1. ScRhAu2 (P4/mmm), Nb substituting for Sc, 1 in 8: r2SCAN cell parameter a 3.987 Å, cell parameter along the c axis 4.173 Å, ⟨d⟩ from the doped site to its 12 NNs 2.836 Å, ΔV/V (per-atom volumes) 0.257 %
2. Sn5HgSe6 (C2/m): r2SCAN cell parameter a 7.307 Å, length of lattice vector b 12.65 Å, cell parameter along the c axis 7.329 Å
3. ordered Ga<sub>0.125</sub>Al<sub>0.875</sub>P<sub>0.5</sub>As<sub>0.5</sub> (Cm): r2SCAN cell parameter a 17.17 Å, length of lattice vector b 3.944 Å, cell parameter along the c axis 13.08 Å, β angle of the conventional unit cell 128.5 degrees
4. FeMoO4 (F-43m, No. 216), N_{O}, 1 in every 16 substituted: PBEsol cell parameter a 8.432 Å, ⟨d⟩ from the doped site to its 2 NNs 1.783 Å, ΔV/V (per-atom volumes) -0.154 %
5. ordered Ga<sub>0.625</sub>Al<sub>0.375</sub>As<sub>0.875</sub>Sb<sub>0.125</sub> (Pm): r2SCAN cell parameter a 7.016 Å, length of lattice vector b 4.055 Å, cell parameter along the c axis 13.44 Å
6. Pd<sub>3</sub>Co (I4/mmm): r2SCAN cell parameter a 3.825 Å, cell parameter along the c axis 7.767 Å
7. Al<sub>6</sub>CrTi (P4/mmm): PBEsol cell parameter a 3.791 Å, cell parameter along the c axis 8.285 Å, ρ 3.650 g/cm³, average nearest-neighbor distance 2.681 Å, Al–neighbour distance averaged over the 12 closest atoms 2.766 Å
8. Ni<sub>4</sub>PdCo<sub>2</sub>Fe (P-4m2), point defect Ge<sub>Ni</sub> (next to 4 Co, 4 Ni and 4 Pd), 1 of 16 replaced: r2SCAN cell parameter a 3.616 Å, cell parameter along the c axis 7.021 Å, ⟨d⟩ from the doped site to its 12 NNs 2.592 Å, ΔV/V (per-atom volumes) 0.760 %
9. PbFrSb (C2/m), point defect Bi<sub>Sb</sub>, 1 of 12 replaced: r2SCAN cell parameter a 14.52 Å, length of lattice vector b 4.653 Å, cell parameter along the c axis 9.386 Å, ⟨d⟩ from the doped site to its 3 NNs 3.128 Å, ΔV/V (per-atom volumes) 0.466 %
10. Fe<sub>5</sub>B<sub>2</sub>Ga (I4/mcm): r2SCAN cell parameter a 5.618 Å, cell parameter along the c axis 10.42 Å, ρ 7.487 g/cm³, average nearest-neighbor distance 2.128 Å, Ga–neighbour distance averaged over the 10 closest atoms 2.454 Å
11. PtN<sub>2</sub> (Pa-3), point defect Ta<sub>Pt</sub>, 1 of 8 replaced: r2SCAN cell parameter a 4.863 Å, ⟨d⟩ from the doped site to its 6 NNs 2.140 Å, ΔV/V (per-atom volumes) 2.171 %
12. SnTlBr<sub>3</sub> (R3c): PBEsol cell parameter a 7.928 Å, cell parameter along the c axis 19.88 Å
13. W<sub>3</sub>Ti (R-3m), point defect Re<sub>W</sub>, 1 of 24 replaced: r2SCAN cell parameter a 8.896 Å, cell parameter along the c axis 2.765 Å, ⟨d⟩ from the doped site to its 8 NNs 2.724 Å, ΔV/V (per-atom volumes) -0.292 %
14. La4GeTe3 (Cmmm): r2SCAN cell parameter a 9.182 Å, length of lattice vector b 12.92 Å, cell parameter along the c axis 4.539 Å
15. Ca4La4Ag16Si15Ge (I4mm): r2SCAN cell parameter a 8.562 Å, cell parameter along the c axis 21.26 Å
16. Ti2CO (I41/amd), Si substituting for C, 1 in 8: r2SCAN cell parameter a 4.326 Å, cell parameter along the c axis 8.893 Å, ⟨d⟩ from the doped site to its 6 NNs 2.320 Å, ΔV/V (per-atom volumes) 4.416 %